Computed values

| compound | method | remark | result |
|---|---|---|---|
| Fe_S defect in a free-standing 2H-WS₂ monolayer | rev-vdW-DF2 | a lower bound, as the guest's own compounds aren't counted; not checked against measurements | formation energy of the neutral defect under W-rich conditions, with μ_Fe referenced to bcc Fe 3.05 eV; formation energy of the neutral defect under S-rich conditions, with μ_Fe referenced to bcc Fe 4.30 eV |
| Y on Mo's site beside a vacancy of S in free-standing monolayer 2H-MoS2 | HSE06 hybrid DFT | not checked against measurements | formation energy when neutral (from hcp Y, bcc Mo and α-S) 3.45 eV |
| vacancy of Se beside a vacancy of Se across the layer in free-standing monolayer 2H-WSe2 | r2SCAN+rVV10 | not checked against measurements | neutral defect formation energy relative to bulk Se 5.27 eV; formation energy of the neutral defect under W-rich conditions 3.65 eV; formation energy of the neutral defect under Se-rich conditions 5.27 eV |
| OH on N's site in free-standing monolayer h-BN | rev-vdW-DF2 | a lower bound, as the guest's own compounds aren't counted; not checked against measurements | neutral formation energy, B-rich, with O from O₂ gas and H from H₂ gas -3.18 eV; neutral formation energy, N-rich, with O from O₂ gas and H from H₂ gas -0.63 eV |